crystal; space group; system; method; distance from the Pt atom to its nearest neighbour, Al (charge -5) [Å]; displacement of the Pt atom from the lattice site (charge -5) [Å]
alpha-Al2O3; R-3c; Pt on Al's site; hybrid DFT (HSE06); 2.26; 1.15